| Crystal | Space group | Case | Theory | Remark | Maximum zone-center phonon frequency (no LO-TO splitting) [cm^-1] |
|---|---|---|---|---|---|
| cubic GaAu2Fe | Fm-3m | - | GGA-PBEsol | not the ground state; without LO-TO splitting | 154 |
| tetragonal SiH8 | I-4m2 | at p = 2 GPa | PET-OMAD-S+D3(BJ) (machine-learned potential) | without LO-TO splitting | 4042 |